Computed values

Q: What does GFN1-xTB (tight binding) give for CuPt-ordered Ga2PAs (+2.25% biaxial strain parallel to (0001), zero out-of-plane strain)?
A: The energy relative to the unstrained structure is 10.35 meV per atom and the average in-plane normal stress (+ tensile, − compressive) is 3.042 GPa.

Task: estimate the Tersoff (force field) result for high quartz (SiO2) (+1.2% isotropic strain within the (10-10) plane).
Answer: energy relative to the unstrained structure 1.938 meV per atom and average in-plane normal stress (+ tensile, − compressive) 1.813 GPa

Q: What does DFT (PBE) give for SnCdSiGeO7 (space group #1) (+1% isotropic strain within the (001) plane)?
A: The energy relative to the unstrained structure is 1.444 meV per atom and the average in-plane normal stress (+ tensile, − compressive) is 1.953 GPa.

Task: estimate the DFT (PBE) result for Al2Sc5N7 (space group #166) (+1.5% biaxial strain parallel to (0001), zero out-of-plane strain).
Answer: energy relative to the unstrained structure 7.457 meV per atom and average in-plane normal stress (+ tensile, − compressive) 7.510 GPa

Task: estimate the PET-MAD-S 1.6+D3(BJ) (machine-learned potential) result for Hg2Cd2SeTe3 (space group #8) ([100]–[010] shear strain: +3.38%).
Answer: energy relative to the unstrained structure 1.220 meV per atom and σ_shear 0.358 GPa

Task: estimate the DFT (PBEsol) result for NiCoFe (space group #38) (+1.5% isotropic strain within the (001) plane) (remark: doubtful).
Answer: energy relative to the unstrained structure 4.276 meV per atom

Q: What does CHGNet 0.3.0 (machine-learned potential) give for Ce2SnS5 (space group Pbam) (+1% biaxial strain in the (100) plane, other dimensions held) (remark: doubtful: it relaxed to a cell whose proportions differ from the given one's by over 8%)?
A: The energy relative to the unstrained structure is 1.438 meV per atom and the average in-plane normal stress (+ tensile, − compressive) is 1.053 GPa.

Q: What does DFT (PBE) give for Co3S4 (space group #227) (+1.5% biaxial strain parallel to (001), zero out-of-plane strain) (remark: doubtful)?
A: The energy relative to the unstrained structure is 5.485 meV per atom.

Task: estimate the PBE+D3 result for InTe (space group #12) (-0.75% isotropic strain within the (001) plane) (remark: doubtful: it relaxed to a cell whose proportions differ from the given one's by over 8%).
Answer: energy relative to the unstrained structure 0.454 meV per atom and average in-plane normal stress (+ tensile, − compressive) -0.340 GPa

Q: What does DFT (PBE) give for a freestanding sheet of GeS (ε_biax = -0.75% in plane)?
A: The energy relative to the unstrained structure is 0.712 meV per atom and the avg. in-plane σ_2D (tension > 0) is -0.371 N/m.

Q: What does DFT (r2SCAN) give for Zr2Y2O7 pyrochlore (-1.6% isotropic strain within the (001) plane)?
A: The energy relative to the unstrained structure is 7.588 meV per atom and the average in-plane normal stress (+ tensile, − compressive) is -5.926 GPa.

Task: estimate the SevenNet-0 (machine-learned potential) result for Zn4Hg3MgS8 (space group #6) (uniaxial strain ∥ [100]: +1.5%).
Answer: energy relative to the unstrained structure 0.890 meV per atom and uniaxial stress σ (positive in tension) 0.830 GPa

Task: estimate the PET-OMat-S (machine-learned potential) result for Ti5Hf3N8 (space group #10) (+3% biaxial strain parallel to (001), zero out-of-plane strain).
Answer: energy relative to the unstrained structure 32.76 meV per atom and average in-plane normal stress (+ tensile, − compressive) 15.79 GPa

Q: What does SevenNet-l3i5 (machine-learned potential) give for Al4CuRu (space group #65) (-1.5% biaxial strain parallel to (100), zero out-of-plane strain)?
A: The energy relative to the unstrained structure is 5.698 meV per atom and the average in-plane normal stress (+ tensile, − compressive) is -4.443 GPa.

Q: What does CHGNet 0.3.0 (machine-learned potential) give for MoNb5N6 (space group #187) (-1% isotropic strain within the (0001) plane)?
A: The energy relative to the unstrained structure is 1.527 meV per atom and the average in-plane normal stress (+ tensile, − compressive) is -2.337 GPa.

Task: estimate the DFT (PBE) result for ZrHfO4 (space group #11) (-1% isotropic strain within the (010) plane).
Answer: energy relative to the unstrained structure 2.127 meV per atom and average in-plane normal stress (+ tensile, − compressive) -2.761 GPa

Q: What does DFT (PBE) give for zinc-blende GaN (space group F-43m) (+2.25% uniaxial strain along [111])?
A: The energy relative to the unstrained structure is 6.089 meV per atom and the uniaxial stress σ (positive in tension) is 7.448 GPa.

Task: estimate the DFT (PBEsol) result for NiPdSi2 (space group #26) (uniaxial [001] strain of +2%, laterally clamped) (remark: doubtful).
Answer: energy relative to the unstrained structure 4.723 meV per atom

Task: estimate the PET-OMat-S (machine-learned potential) result for Hf3TiN4 (space group P21/m) (+1.2% biaxial strain in the (100) plane).
Answer: energy relative to the unstrained structure 4.782 meV per atom and average in-plane normal stress (+ tensile, − compressive) 5.566 GPa

Task: estimate the GFN1-xTB (tight binding) result for HfTi3O8 (space group P-4m2) (+1% biaxial strain in the (100) plane, other dimensions held).
Answer: energy relative to the unstrained structure 1.151 meV per atom and average in-plane normal stress (+ tensile, − compressive) 1.695 GPa

Q: What does Stillinger-Weber (force field) give for Zn6Cd2S6TeSe (space group #6) (+1% isotropic strain within the (100) plane)?
A: The energy relative to the unstrained structure is 2.066 meV per atom and the average in-plane normal stress (+ tensile, − compressive) is 1.459 GPa.

Q: What does MACE-MPA-0 (machine-learned potential) give for RuIrO4 (space group Cmmm) (-2.25% biaxial strain in the (100) plane, other dimensions held)?
A: The energy relative to the unstrained structure is 23.86 meV per atom and the average in-plane normal stress (+ tensile, − compressive) is -16.54 GPa.

Task: estimate the EAM (force field) result for Mo4TaTi (space group #38) (uniaxial strain ∥ [001]: +0.8%).
Answer: energy relative to the unstrained structure 0.847 meV per atom and uniaxial stress σ (positive in tension) 2.093 GPa

Q: What does DFT (PBEsol) give for AlInAs2 (space group #156) (uniaxial [0001] strain of +3.6%, laterally clamped)?
A: The energy relative to the unstrained structure is 12.52 meV per atom and the uniaxial stress σ (positive in tension) is 4.275 GPa.